Simulation summary

## interfacial As-site P in the Al0.5Ga0.5As/GaAs(001) heterostructure, at a coverage of 1.56 × 10¹⁴ atoms cm⁻²
DFT-HSE06 results
interface segregation energy with respect to a bulk-like site in GaAs: -0.06 eV
interface segregation energy with respect to a bulk-like site in Al0.5Ga0.5As: 0.00 eV
E(dopant in Al0.5Ga0.5As) − E(dopant in GaAs): -0.06 eV
band offset shift (Al0.5Ga0.5As − GaAs): 0.00 eV

## 2D heterostructure Bi2Te2Se/SnSe2
r2SCAN+rVV10 with HSE06 band edges results
remark: this method failed a lab check: barrier for holes
Ev(bottom layer) - Ev(top layer): -0.773 eV

## Al substituting for Si at the TiSi(111)/Si(001) interface, at a coverage of 1.12 × 10¹⁴ atoms cm⁻²
DFT-r2SCAN results
remark: the reference site may not be converged; an idealized interface; this method failed its lab check
energy change on moving the impurity from bulk silicon to the interface: -1.20 eV
interface segregation energy with respect to a bulk-like site in TiSi: -1.06 eV
solute partitioning energy from silicon into TiSi: -0.14 eV

## cubic Ge(110)/tetragonal Ga2AsP(100) [zincblende (110)] interface, fit 3
r2SCAN+rVV10 results
separation work: 1.56 J m-2
min. cross-interface atomic distance: 2.39 Å
interface dipole energy: 0.04 eV

## trigonal Ge2Sb2Te5(0001) on top of zircon-type YVO4(100)
r2SCAN+rVV10 with HSE06 band edges results
Ev(film) - Ev(substrate): 3.87 eV
Ec(film) - Ec(substrate): -0.25 eV

## fcc Ag(111)/AlB2-type YSi2(10-11) interface
r2SCAN+rVV10 results
separation work: 1.66 J m-2
smallest cross-interface atomic separation: 2.46 Å
work function difference (film minus the substrate): 0.49 eV

## NbSi2 on top of InAlAs2(001)
r2SCAN with HSE06 band edges results
remark: this method failed a lab check: a barrier's change between two contacts on one III–V crystal; this method failed a lab check: a barrier's change between two nitrides or other such compounds on Si or Ge
φBn: 0.53 eV
φBp: 0.83 eV

## VSn2 on Ge(001)
DFT-r2SCAN results
interfacial energy σ: 0.79 J m-2

## trigonal CaMg2Sb2(0001)/ilmenite-type CaSnO3(0001) interface
r2SCAN+rVV10 results
separation work: 1.05 J m-2
smallest cross-interface atomic separation: 2.01 Å
interface dipole potential: 3.50 eV

## TaRu on top of H-terminated diamond(111)
DFT-r2SCAN results
interfacial energy σ: 1.22 J m-2

## Al0.3125Ga0.6875As0.125P0.875–GaAs0.125P0.875 heterointerface (substrate: GaP(001))
HSE06 + SOC results
Ec(second layer) - Ec(first layer): 0.180 eV
Ev(first layer) - Ev(second layer): -0.184 eV
calculated bandgap of the first layer: 2.099 eV
calculated bandgap of the second layer: 2.095 eV

## tetragonal SrWO4(001)/tetragonal AlInP2(001) [zincblende (100)] interface
r2SCAN+rVV10 results
separation work: 0.84 J m-2
smallest cross-interface atomic separation: 2.34 Å
interface dipole potential: -0.65 eV

## Hg0.125Zn0.875Se0.625Te0.375–In0.0625Al0.1875Ga0.75As0.375P0.0625Sb0.5625 heterointerface (substrate: InP(110))
HSE06 + SOC results
Ev(first layer) - Ev(second layer): -0.746 eV
calculated bandgap of the first layer: 1.499 eV
calculated bandgap of the second layer: 0.972 eV

## MoP on top of 3C-SiC(100)
DFT-r2SCAN results
interfacial energy σ: 1.50 J m-2

## iridium substitution for nickel at the NiSi2(001)/Si(001) interface, at a coverage of 1.69 × 10¹⁴ atoms cm⁻²
DFT-r2SCAN results
remark: an idealized interface; this method failed its lab check
energy with respect to the main interfacial site when replacing Si in the silicon interior: 2.10 eV
relative energy when substituting for Ni in the first NiSi2 atomic layer (main interface site = 0): 0.31 eV
energy to move the dopant from the main interface site to the Ni site in the third atomic layer of NiSi2: 0.00 eV
energy at the Ni site in bulk NiSi2 relative to the main interface site: -0.15 eV

## orthorhombic AlInN2(100) [wurtzite (11-20)] on top of tetragonal AlInP2(112) [zincblende (110)]
r2SCAN+rVV10 with HSE06 band edges results
Ev(film) - Ev(substrate): -0.59 eV
Ec(film) - Ec(substrate): -0.26 eV